Simulation summary

orthorhombic Ti-Pt-Sn compound Ti₁₂PtSn₃ (Pmmm); r2SCAN meta-GGA; n(Ti 3d) per atom summed over filled states: 3.0; occupied Ti 3d band center relative to the Fermi level: -1.29 eV; n(Pt 5d) per atom summed over filled states: 8.8; occupied Pt 5d band center relative to the Fermi level: -4.07 eV; n(Sn 5s) per atom summed over filled states: 1.3; occupied Sn 5s band center relative to the Fermi level: -8.38 eV
TlIn2F4 (P1); r2SCAN meta-GGA; n(Tl 6s) per atom summed over filled states: 1.8; centre of gravity of the occupied Tl 6s states with respect to the top of the valence band: -4.23 eV; n(Tl 6p) per atom summed over filled states: 0.6; centre of gravity of the occupied Tl 6p states with respect to the top of the valence band: -4.09 eV; n(In 5s) per atom summed over filled states: 1.1; centre of gravity of the occupied In 5s states with respect to the top of the valence band: -3.11 eV
trigonal sodium thallium molybdenum oxide (NaTl₃Mo₂O₈) (P-3m1); r2SCAN meta-GGA; n(O 2p) per atom summed over filled states: 4.8; centre of gravity of the occupied O 2p states with respect to the top of the valence band: -2.33 eV
Ca₃Ga₂O₁₂Si₃ garnet; r2SCAN meta-GGA; n(O 2p) per atom summed over filled states: 5.2; centre of gravity of the occupied O 2p states with respect to the top of the valence band: -2.12 eV
orthorhombic Al₄La₄O₁₅SrTi (Pmma); r2SCAN meta-GGA; n(Ti 3d) per atom summed over filled states: 2.0; centre of gravity of the occupied Ti 3d states with respect to the top of the valence band: -3.64 eV; n(O 2p) per atom summed over filled states: 5.0; centre of gravity of the occupied O 2p states with respect to the top of the valence band: -2.27 eV
Y3RhSi3 (Pnma); r2SCAN meta-GGA; n(Y 4d) per atom summed over filled states: 2.1; occupied Y 4d band center relative to the Fermi level: -2.31 eV; n(Rh 4d) per atom summed over filled states: 8.4; occupied Rh 4d band center relative to the Fermi level: -2.62 eV; n(Si 3p) per atom summed over filled states: 2.9; occupied Si 3p band center relative to the Fermi level: -2.86 eV
orthorhombic AsGe₃V₁₂ (Pmmm); r2SCAN meta-GGA; n(V 3d) per atom summed over filled states: 4.0; occupied V 3d band center relative to the Fermi level: -1.46 eV; n(Ge 4s) per atom summed over filled states: 1.3; occupied Ge 4s band center relative to the Fermi level: -9.60 eV; n(Ge 4p) per atom summed over filled states: 3.3; occupied Ge 4p band center relative to the Fermi level: -3.56 eV
TaMnCoRu (F-43m); r2SCAN meta-GGA; n(Ru 4d) per atom summed over filled states: 7.4; occupied Ru 4d band center relative to the Fermi level: -2.98 eV
K2PaWO6 (Fm-3m); r2SCAN meta-GGA; n(W 5d) per atom summed over filled states: 3.2; occupied W 5d band center relative to the Fermi level: -6.04 eV; n(O 2p) per atom summed over filled states: 4.8; occupied O 2p band center relative to the Fermi level: -5.11 eV
triclinic beryllium aluminum boride (BeAl₂B₂₈) (P1); r2SCAN meta-GGA; n(Al 3p) per atom summed over filled states: 1.3; centre of gravity of the occupied Al 3p states with respect to the top of the valence band: -7.87 eV; n(B 2p) per atom summed over filled states: 2.4; centre of gravity of the occupied B 2p states with respect to the top of the valence band: -5.07 eV
orthorhombic holmium copper germanide (Ho₃Cu₄Ge₄) (Immm); r2SCAN meta-GGA; n(Ge 4p) per atom summed over filled states: 3.3; occupied Ge 4p band center relative to the Fermi level: -3.01 eV
monoclinic lanthanum yttrium scandium oxide (La₃YSc₄O₁₂) (Pm); r2SCAN meta-GGA; n(Sc 3d) per atom summed over filled states: 1.2; centre of gravity of the occupied Sc 3d states with respect to the top of the valence band: -2.11 eV; n(O 2p) per atom summed over filled states: 4.9; centre of gravity of the occupied O 2p states with respect to the top of the valence band: -1.53 eV
monoclinic Co-Ni-Pt compound Co₂Ni₃Pt₄ (C2/m); r2SCAN meta-GGA; n(Co 3d) per atom summed over filled states: 7.6; occupied Co 3d band center relative to the Fermi level: -2.94 eV; n(Ni 3d) per atom summed over filled states: 8.7; occupied Ni 3d band center relative to the Fermi level: -2.17 eV; n(Pt 5d) per atom summed over filled states: 9.0; occupied Pt 5d band center relative to the Fermi level: -3.77 eV
tetragonal zirconium chromium silicide (ZrCrSi) (P4/nmm); r2SCAN meta-GGA; n(Zr 4d) per atom summed over filled states: 3.1; occupied Zr 4d band center relative to the Fermi level: -2.05 eV; n(Cr 3d) per atom summed over filled states: 5.0; occupied Cr 3d band center relative to the Fermi level: -2.25 eV; n(Si 3p) per atom summed over filled states: 3.1; occupied Si 3p band center relative to the Fermi level: -3.06 eV
trigonal H₂SeTeY₂ (P-3m1); r2SCAN meta-GGA; n(Y 4d) per atom summed over filled states: 2.0; n(H 1s) per atom summed over filled states: 1.2; centre of gravity of the occupied H 1s states with respect to the top of the valence band: -3.22 eV; n(Te 5s) per atom summed over filled states: 1.6; centre of gravity of the occupied Te 5s states with respect to the top of the valence band: -10.55 eV; n(Te 5p) per atom summed over filled states: 4.5
triclinic C₁₈H₁₄F₂N₂Si (P-1); r2SCAN+rVV10; n(C 2p) per atom summed over filled states: 2.9; centre of gravity of the occupied C 2p states with respect to the top of the valence band: -4.18 eV; n(F 2p) per atom summed over filled states: 5.6; centre of gravity of the occupied F 2p states with respect to the top of the valence band: -4.80 eV
UPb (I41/amd); r2SCAN meta-GGA; n(U 6d) per atom summed over filled states: 2.5; occupied U 6d band center relative to the Fermi level: -2.11 eV; n(U 5f) per atom summed over filled states: 3.0; occupied U 5f band center relative to the Fermi level: -0.66 eV; n(Pb 6s) per atom summed over filled states: 1.4; occupied Pb 6s band center relative to the Fermi level: -8.59 eV
rhombohedral GeSb₂Se₄ (R-3m); r2SCAN+rVV10; n(Se 4p) per atom summed over filled states: 4.4; centre of gravity of the occupied Se 4p states with respect to the top of the valence band: -3.32 eV
tetragonal Ta-Pt-Sn compound Ta₄Pt₅Sn₅ (I-4); r2SCAN meta-GGA; n(Ta 5d) per atom summed over filled states: 3.9; centre of gravity of the occupied Ta 5d states with respect to the top of the valence band: -2.49 eV; n(Pt 5d) per atom summed over filled states: 8.8; centre of gravity of the occupied Pt 5d states with respect to the top of the valence band: -4.23 eV; n(Sn 5s) per atom summed over filled states: 1.4; centre of gravity of the occupied Sn 5s states with respect to the top of the valence band: -7.56 eV
hexagonal cesium rubidium selenide (CsRbSe₂) (P-62m); r2SCAN+rVV10; n(Cs 5p) per atom summed over filled states: 6.0; centre of gravity of the occupied Cs 5p states with respect to the top of the valence band: -8.29 eV; n(Rb 4p) per atom summed over filled states: 6.0; centre of gravity of the occupied Rb 4p states with respect to the top of the valence band: -10.94 eV; n(Se 4p) per atom summed over filled states: 4.8; centre of gravity of the occupied Se 4p states with respect to the top of the valence band: -1.60 eV
monoclinic magnesium plutonium bromide (MgPu₂Br₆) (C2/m); r2SCAN+rVV10; n(Pu 6d) per atom summed over filled states: 1.9; n(Pu 5f) per atom summed over filled states: 5.5; centre of gravity of the occupied Pu 5f states with respect to the top of the valence band: -0.88 eV; n(Br 4p) per atom summed over filled states: 5.4; centre of gravity of the occupied Br 4p states with respect to the top of the valence band: -4.59 eV
monoclinic Gd₂O₁₁Te₄ (C2/c); r2SCAN meta-GGA; n(Gd 5d) per atom summed over filled states: 1.1; centre of gravity of the occupied Gd 5d states with respect to the top of the valence band: -3.27 eV; n(Gd 4f) per atom summed over filled states: 7.1; centre of gravity of the occupied Gd 4f states with respect to the top of the valence band: -2.61 eV; n(Te 5s) per atom summed over filled states: 1.3; centre of gravity of the occupied Te 5s states with respect to the top of the valence band: -8.05 eV
orthorhombic V-Ga compound V₂Ga (Cmcm); r2SCAN meta-GGA; n(V 3d) per atom summed over filled states: 4.0; occupied V 3d band center relative to the Fermi level: -1.53 eV; n(Ga 4s) per atom summed over filled states: 1.1; occupied Ga 4s band center relative to the Fermi level: -7.10 eV; n(Ga 4p) per atom summed over filled states: 2.5; occupied Ga 4p band center relative to the Fermi level: -3.17 eV
Cs2AuF (Pnma); r2SCAN+rVV10; n(Cs 5p) per atom summed over filled states: 5.9; centre of gravity of the occupied Cs 5p states with respect to the top of the valence band: -7.29 eV; n(Au 5d) per atom summed over filled states: 10; centre of gravity of the occupied Au 5d states with respect to the top of the valence band: -1.10 eV; n(F 2p) per atom summed over filled states: 5.8; centre of gravity of the occupied F 2p states with respect to the top of the valence band: -2.22 eV
trigonal barium gallium iridium oxide (BaGaIrO₆) (P312); r2SCAN meta-GGA; n(Ir 5d) per atom summed over filled states: 5.8; centre of gravity of the occupied Ir 5d states with respect to the top of the valence band: -5.57 eV; n(O 2p) per atom summed over filled states: 4.9; centre of gravity of the occupied O 2p states with respect to the top of the valence band: -2.91 eV
monoclinic strontium gallium germanide (Sr₃Ga₂Ge₄) (C2/m); r2SCAN meta-GGA; n(Ga 4s) per atom summed over filled states: 1.2; occupied Ga 4s band center relative to the Fermi level: -6.69 eV; n(Ga 4p) per atom summed over filled states: 2.5; occupied Ga 4p band center relative to the Fermi level: -2.94 eV; n(Ge 4s) per atom summed over filled states: 1.4; occupied Ge 4s band center relative to the Fermi level: -8.81 eV
rhombohedral barium strontium iridium germanide (BaSrIrGe) (R3m); r2SCAN+rVV10; n(Ba 5p) per atom summed over filled states: 6.0; occupied Ba 5p band center relative to the Fermi level: -13.98 eV; n(Ir 5d) per atom summed over filled states: 8.4; occupied Ir 5d band center relative to the Fermi level: -2.47 eV; n(Ge 4s) per atom summed over filled states: 1.6; occupied Ge 4s band center relative to the Fermi level: -8.85 eV
cubic As₄Ba₄Si (P-43n); r2SCAN+rVV10; n(Ba 5p) per atom summed over filled states: 6.0; centre of gravity of the occupied Ba 5p states with respect to the top of the valence band: -13.09 eV; n(Si 3p) per atom summed over filled states: 2.6; n(As 4s) per atom summed over filled states: 1.7; centre of gravity of the occupied As 4s states with respect to the top of the valence band: -9.47 eV; n(As 4p) per atom summed over filled states: 4.6
tetragonal La-Y-Ga compound LaYGa₂ (P4/mmm); r2SCAN meta-GGA; n(Ga 4s) per atom summed over filled states: 1.2; occupied Ga 4s band center relative to the Fermi level: -6.12 eV; n(Ga 4p) per atom summed over filled states: 2.0; occupied Ga 4p band center relative to the Fermi level: -1.74 eV
La2Ru2Zn3 (C2/m); r2SCAN meta-GGA; n(La 5d) per atom summed over filled states: 2.5; occupied La 5d band center relative to the Fermi level: -2.15 eV; n(La 4f) per atom summed over filled states: 0.2; occupied La 4f band center relative to the Fermi level: -1.28 eV; n(Ru 4d) per atom summed over filled states: 7.7; occupied Ru 4d band center relative to the Fermi level: -1.70 eV
trigonal Ba-Mg-Pd-Ga compound BaMgPd₂Ga₂ (P-3m1); r2SCAN meta-GGA; n(Ga 4p) per atom summed over filled states: 2.6; occupied Ga 4p band center relative to the Fermi level: -2.28 eV
tetragonal Ca₂Ge₃Ni₄P (P4mm); r2SCAN meta-GGA; n(Ni 3d) per atom summed over filled states: 8.9; occupied Ni 3d band center relative to the Fermi level: -2.16 eV; n(Ge 4s) per atom summed over filled states: 1.5; occupied Ge 4s band center relative to the Fermi level: -9.17 eV; n(Ge 4p) per atom summed over filled states: 3.3; occupied Ge 4p band center relative to the Fermi level: -3.43 eV